DFT results

Ca4HgSe5 [R-3m]
functional: MACE-MPA-0 (machine-learned potential)
volume per atom: 26.4 Å³ per atom

Co3Ga2Ge [Cmmm], spins alternating (001) planes
functional: r2SCAN
magnetic moment per atom: 0.00 μB/atom

S3Se2Sn3Te [P3m1]
functional: r²SCAN+rVV10
density of states within about 0.2 eV of the Fermi energy: 0.139 states/eV per atom

C2N3Ti8 [C2/m], at 3 GPa
functional: v2-sregTM
density of states within about 0.4 eV of the Fermi energy: 0.510 states/eV per atom